According to DFT-r2SCAN, VSc₃O (P4/mmm, no. 123) has an average imaginary part of the interband relative permittivity (800–2500 nm) of 21.
According to DFT-r2SCAN, MgSrGe (P4/nmm, no. 129) has an elastic modulus c11 of 97.9 GPa, an elastic modulus c12 of 11.0 GPa, an elastic modulus c13 of 27.0 GPa, an elastic modulus c33 of 69.2 GPa, an elastic modulus c44 of 33.4 GPa and an elastic modulus c66 of 37.6 GPa.
At the r²SCAN+U shifted to the HSE06 gap level, barium cobalt orthosilicate (P6₃, no. 173) shows a static index of refraction (electronic only) of 1.74, an electronic part of the relative permittivity (εel) of 3.02, a 589 nm refractive index of 1.76, a zero-frequency electronic birefringence Δn(0) of 0.012, a birefringence value (Δn) at λ = 589 nm of 0.012 and an Abbe number Vd of 45.
According to DFT-r2SCAN, Ga₅Cu (Cmmm, no. 65) has an average Bader volume per Cu atom of 13.3 Å3 and an average Bader volume per Ga atom of 18.3 Å3.
At the DFT-r2SCAN level, AuAgTiMg (F-43m, no. 216) shows a NN Mg–Ag separation of 2.81 Å, a NN Mg–Au separation of 2.81 Å and a NN Ti–Ag separation of 2.81 Å.
At the DFT-r2SCAN level, Sn₂PtIr (Pmma, no. 51) shows a ρ × λ (worst axis) of 16.0 ×10⁻¹⁶ Ω m².
At the DFT-r2SCAN level, Au₅Ag₂Pt₄ (P-1, no. 2) shows an average Bader volume per Pt atom of 17.0 Å3, an average Bader volume per Ag atom of 14.5 Å3 and an average Bader volume per Au atom of 17.0 Å3.
At the r²SCAN+rVV10 level, Y₂BaCl₈ (C2/c, no. 15) shows a cell volume per atom of 27 Å3/atom.
According to DFT-r2SCAN, Pm₂PrNa₃S₆ (C2/m, no. 12) has a hole effective mass mh* normal to the (001) plane of 0.88 m₀, a b-axis hole mass mh,b of 2.0 m₀ and a mh* along a of 2.0 m₀.
At the r²SCAN+U+rVV10 level, PuTiBr6 (C2/m) shows a hole mass along an axis tilted 6° from [10−1] of 43 m₀.
According to DFT-r2SCAN, Ca2SnGe2 (P4/mbm) has an imaginary dielectric function ε2 (interband only) at 3 eV of 10 and an imaginary dielectric function ε2 (interband only) at 5 eV of 6.8.
At the DFT-r2SCAN level, In5GaSn (Imma) shows a DOS at the Fermi level of 0.47 per eV per atom.